Calculations on Li3(SO4)Br (P63mc) with r²SCAN yield an atomic volume of 13.4 Å³ per atom.